Calculated properties

crystal, symmetry, case, functional, remark, result
GaN(0001) with an Cl to top-Ga ratio of 3:4, -, "recoil ejection of N from the surface, N bonded to 4 Ga atoms of the slab and 2.76 Å lower than the highest atom, initial velocity along the outward normal, 1.05 nm² supercell, T = 0 K", PBEsol on r²SCAN geometries, not checked against measurements, frozen-geometry removal energy E_rem of neutral N 8.97 eV
(101)-oriented α-cristobalite SiO₂ with 4.9 single surface silanol groups per square nanometer, -, "etch step (*O)SiF3 + HCl(g) + NH3(g) → *OH + NH3(g) + SiClF3(g) (HCl breaking the last Si-O back bond, with NH3 as the proton's relay; once the site has reacted with 2 HF), cell area 1.63 nm²", HSE06-D3(BJ)//r²SCAN+rVV10 with a CCSD(T) cluster correction, not checked against measurements; a proton is already shared or passed in the adsorbed state, combined adsorption energy E_ads of both molecules in the pre-reaction complex (negative if favourable) -1.78 eV
solid Hf(C14H25N2)2(NMe2)2 (C14H25N2 has SMILES CC(=NC1CCCCC1)[N-]C1CCCCC1), -, "molecular solid, P21/c, 4 f.u. per primitive cell, assumed isostructural with the zirconium analogue", rev-vdW-DF2, this method missed its lab check on differences between like compounds; this functional's sublimation energies depend on the pseudopotentials, "sublimation energy at 0 K without ZPE 182.8 kJ/mol; molar enthalpy of sublimation at T = 298 K, taken as the electronic sublimation energy minus 2RT 177.9 kJ/mol; ΔE (crystal → unrelaxed gas-phase molecules) 192.1 kJ/mol; conformational energy change from the in-crystal to the relaxed gas-phase geometry -9.3 kJ/mol"
amorphous Ga-Zn mixed oxide with a molar Ga-to-Zn ratio of 1:2, -, "O atom (neighbours Zn at 1.80 Å (which has 3 O), Ga at 1.89 Å (4 O), Zn at 1.99 Å (5 O), Zn at 2.16 Å (4 O); 3.59 Å from the defect) at an O vacancy (charge +2; the missing O was bonded to 1 Ga and 3 Zn; nearest metals Zn at 2.5 Å, Zn at 2.7 Å, Zn at 2.8 Å, Zn at 2.9 Å and Ga at 3.0 Å)", LAK on r²SCAN geometries, such values missed their lab check; a learned potential made the glass; includes a lasting rearrangement of the glass, C_Q(¹⁷O) 2.84 MHz; quadrupolar asymmetry parameter ηQ 0.69
"F adsorbed on clean Si(111)-2×2 (adatom and rest-atom structure), 19.5 atoms/nm²", -, 1.53 nm² supercell, HSE06//r²SCAN+rVV10, "a rebuilt layer, which a real surface needn't reach; r2SCAN+rVV10 missed its lab check on level shifts", "vacuum potential energy step change from the unmodified surface, relative to the deep-slab potential 1.42 eV"
polar o-Hf₀.₅Zr₀.₅O₂ with 3.12% of the cations replaced by Ba and 1.56% of the O sites left vacant as compensation, -, "(001)-oriented film at 0% biaxial strain, single Zr₁₆Hf₁₅BaO₆₃ special quasirandom structure, lowest unconstrained polarization-switching path found for 32 formula units", r²SCAN+rVV10, -, transition-state cell volume normalised by the number of cation sites 34.09 Å³; calculated energy gap (at the transition state) 4.45 eV
amorphous In-Ga oxide (In:Ga = 3:1), -, "Ga atom (bonded to 4 O; 3.29 Å from the defect) at an O vacancy with one H 2.6 Å away (charge -1; as H on metal; the missing O was bonded to 3 In; the metals nearest to the vacant site are In at 1.6 Å, In at 2.2 Å, In at 2.5 Å, In at 2.8 Å and Ga at 3.0 Å)", DFT (r2SCAN), "such values missed their lab check; a learned potential made the glass; it may ionize in a larger cell; metals trap two of the electrons, and in HSE06 such forms are almost never as stable as charge +1", C_Q(⁷¹Ga) 17.1 MHz; quadrupolar asymmetry parameter ηQ 0.33
bare Mo(110), -, "C atom (in C5H5Co; bonded to H, 2 C and Co; one of 5 alike) of the adsorbed product of the step CoCp2 → Co(C5H5)* + C5H5*, coverage 0.89 per nm²", r²SCAN+rVV10, the product may have lower forms, length of the C–H bond 1.08 Å; shortest C-C bond distance 1.42 Å; maximum bond distance r_max(C–C) 1.43 Å; length of the C–Co bond 2.09 Å; vertical offset Δz from the highest non-H atom of the pre-adsorption surface 3.5 Å
α-quartz germanium dioxide, -, "boron on the germanium site, total spin moment of 2 μB in the +1 charge state and 1 μB in the 0 charge state, with a metastable structure in the 0 charge state", DFT (r2SCAN), the same atoms are lower as another defect; from an extrapolated curve; such values missed their lab check, "reorganisation energy λ for q = +1, starting at the q = 0 equilibrium geometry 0.76 eV; HR factor, q = +1, starting at the q = 0 geometry 30"
NbAl3, I4/mmm, "Re migration by the vacancy mechanism, starting from Re on Al's site and a vacancy of Al, whose lowest pair has Re moved to Nb's site, rich limits set by the pure elements or spontaneous vacancies, ignoring other compounds", DFT (r2SCAN), this method missed its lab check; an upper bound; diffusion in real samples may be far faster, "Ea for diffusion, equilibrium cv, Nb-rich 2.56 eV; Ea for diffusion, equilibrium cv, Al-rich 3.20 eV"
As vacancy near the heterointerface of Al₀.₂₅Ga₀.₇₅As grown pseudomorphically on GaAs(001), -, "6.4 Å inside the GaAs layer from interface no. 1, 4-fold Ga coordination", DFT (r2SCAN), one site in one model; a metastable level in HSE06; the same calculation in HSE06 missed its lab check, "E(+1/0) − EV, with EV of GaAs 0.48 eV; E(0/-1) − EV, with EV of GaAs 0.42 eV"
wurtzite ZnO, P63mc, "Ag on Zn's site next to Li on Zn's site, charge 0, spin 1, about Cs symmetry, nucleus: Li with 4 O at 1.94 to 2.05 Å, part of the defect, 3.36 Å from the atom with the most spin", r²SCAN on HSE06 geometries, -, ⁷Li Fermi contact coupling A_iso -0.74 MHz; anisotropic ⁷Li hyperfine constant b (A∥ = a + 2b) 0.79 MHz; ⁷Li quadrupolar coupling constant CQ -0.10 MHz; spin density integrated over the atom's Voronoi cell -0.001 electrons
alpha-Al2O3, R-3c, "Ge on Al's site, net spin 1 μB at charge 0 and 0 μB at charge -1", HISS, one charge is never the lowest (negative U); this method missed its lab check, (-1/0) CTL above the VBM 5.91 eV; (-1/0) CTL below the CBM 3.53 eV
AlH₂Cl + BH₃ → AlH₃ + BH₂Cl (gas-phase ligand exchange), -, -, collision-limit rate theory on PW6B95-D3(BJ)//ωB97X-D3(BJ), "not checked against measurements; no saddle was found, and the real rate may be far lower; the pair may be trapped as a complex", "log10 k∞ at 100 °C (upper limit, k∞ in cm³ molecule⁻¹ s⁻¹) -17.9; log10 k∞ at 200 °C (upper limit, k∞ in cm³ molecule⁻¹ s⁻¹) -16.0; log10 k∞ at 300 °C (upper limit, k∞ in cm³ molecule⁻¹ s⁻¹) -14.8; log10 k∞ at 400 °C (upper limit, k∞ in cm³ molecule⁻¹ s⁻¹) -14.0"
breaking of the Hf–O bond of cluster Hf(OH)₃–OTi(OH)₃ (model of doped or mixed HfO₂) by H₂O₂ in water without cleaving the O–O bond of H₂O₂, -, "3 additional explicit H₂O, etchant at 1 mol L⁻¹, path starting with binding of the new group at the metal center", PBE0-D3(BJ)/SMD//B3LYP-D4, "this method missed its lab check; includes the metal's uptake of water; the metal may hold too few waters; forms with a further bridge, which can be much lower, were left out", "first transition-state free energy referenced to the reactants at infinite separation (hafnium–oxygen bond formation, 25 °C) -10.4 kJ/mol; Gibbs free energy at 25 °C of intermediate Int1 (after the metal binds a new ligand other than water, before bond cleavage) referenced to the infinitely separated reactants -31.3 kJ/mol; Gibbs free energy of the second transition state (H transfer) relative to the separated reactants at 25 °C -25.1 kJ/mol; free energy of intermediate 2, with the bond unbroken and a new non-aqua ligand on the metal centre, relative to the isolated reactants at 25 °C -41.3 kJ/mol; Gibbs energy ΔG of transition state 3 (involving 2 hydrogen transfers) at 25 °C referenced to the reactants at infinite separation -8.7 kJ/mol"
reaction TaCp(CO)2* → Ta(CO)2* + (Cp)* on N-terminated ε-TaN(10-11), -, -, RPBE//rev-vdW-DF2, this method puts whole depositions too far uphill; a pose with a barely broken bond is lower, reaction energy at infinite separation of the adsorbed species 0.74 eV
aqueous cleavage of the Si-Si bond of Si(OH)₃-Si(OH)₃ (a cluster model of silicon) by water, -, "3 additional explicit water molecules, pure water, associative pathway, not the lowest one found", PBE0-D3(BJ)/SMD//B3LYP-D4, this method missed its lab check, "overall free-energy barrier ΔG‡ (25 °C, largest climb from the reactants or any earlier minimum) 118.2 kJ/mol"
a-In–Ga–Zn–O with cation ratio In:Ga:Zn = 1:1:4, -, "Zn atom (bonded to 4 O; 3.47 Å from the defect) at an O vacancy with one H 4.2 Å away (charge -1; as H on metal; the missing O was bonded to 1 In and 3 Zn; the metals nearest to the vacant site are Ga at 1.5 Å, In at 1.8 Å, Zn at 2.5 Å, Zn at 2.6 Å and Zn at 3.3 Å)", LAK on r²SCAN geometries, "such values missed their lab check; a learned potential made the glass; metals trap two of the electrons, and in HSE06 such forms are almost never as stable as charge +1; the sign means little, as η is near 1", nuclear quadrupole coupling constant C_Q of ⁶⁷Zn 17.4 MHz
H at a subsurface interstitial site of Rh(100), -, "adsorbate density 10.4 H nm⁻² (6/cell), lowest-energy position of the weakest-bound atom for depths from 2.15 to 4.3 Å, remaining adsorbates on the surface", RPBE on rescaled rev-vdW-DF2 geometries, the same calculation in rev-vdW-DF2 missed its lab check on pure metals, energy relative to adsorbed H 0.69 eV
monoclinic ZrO2, P21/c, "Ca on Zr's site next to F on O's site, charge 0, spin 1/2, on the O site with 3 Zr at a mean 2.09 Å, about C1 symmetry, nucleus: Zr with 7 O at 1.99 to 2.35 Å, 2.14 Å from the atom with the most spin", r²SCAN on HSE06 geometries, this charge is never the stable one, quadrupolar coupling constant of ⁹¹Zr -40.4 MHz; spin density integrated over the atom's Voronoi cell -0.012 electrons
dissociation of adsorbed Al(CH₃)₃I into adsorbed Al(CH₃)₂I and CH₃ on Al/Cu-terminated η2-CuAl(001) (axis setting b < c < a), -, -, harmonic transition-state theory on r²SCAN+rVV10//rev-vdW-DF2, the same calculation in rev-vdW-DF2 missed its lab check on barriers, "200 °C forward rate constant, log10(k/s⁻¹) 8.5; 300 °C forward rate constant, log10(k/s⁻¹) 9.3; 400 °C forward rate constant, log10(k/s⁻¹) 9.9; log10 kb (s⁻¹ per site, unit coverages) at 300 °C 2.7"
SnO₂ (P42/mnm) with a substitutional selenium concentration of 1.1×10²¹ cm⁻³ (4.17% of the tin positions), -, "without spin-orbit coupling, periodic arrangement of neutral dopant atoms, undoped bulk r2SCAN cell dimensions", TASK on r²SCAN geometries, not checked against measurements, "ratio of doped to pristine conduction band velocity where EF would lie with one electron per dopant, corrected for the array's zone folding 0.90; Bloch character of the unfolded conduction band at the filling level for one electron per dopant atom 86 %; Se-projected weight of the conduction band at the EF expected for one electron per dopant 3.1 %; projected weight of the undoped conduction band on the atom to be replaced, at the level one electron per dopant would reach 2.3 %"
amorphous In-Ga mixed oxide with a molar In-to-Ga ratio of 1:5, -, "O atom (bonded to 3 Ga; 2.68 Å from the defect) (the higher in shift of 2 such) at an O vacancy holding two H (charge 0; as two H on metals; the missing O was bonded to 3 Ga; nearest metals Ga at 1.9 Å, Ga at 2.0 Å, Ga at 2.1 Å, Ga at 3.7 Å and Ga at 3.9 Å)", DFT (r2SCAN), not checked against measurements; a learned potential made the glass; with the core hole its sign may differ, "initial-state O 1s core-level shift (CLS) from the mean O binding energy in the defect-free film 0.15 eV; ΔEB(O 1s, initial state) with respect to the same site in the defect-free cell 0.21 eV"
amorphous In-Zn mixed oxide with a molar In-to-Zn ratio of 1:1, -, "Zn atom (bonded to 4 O; 3.29 Å from the defect) (the lower in coupling of 2 such) at an O vacancy with one H 2.0 Å away (charge -1; as H on metal; the missing O was bonded to 1 In and 3 Zn; the metals nearest to the vacant site are In at 1.6 Å, Zn at 1.9 Å, Zn at 2.1 Å, Zn at 2.6 Å and Zn at 3.3 Å)", LAK on r²SCAN geometries, "such values missed their lab check; a learned potential made the glass; it may ionize in a larger cell; metals trap two of the electrons, and in HSE06 such forms are almost never as stable as charge +1", nuclear quadrupole coupling constant C_Q of ⁶⁷Zn 18.8 MHz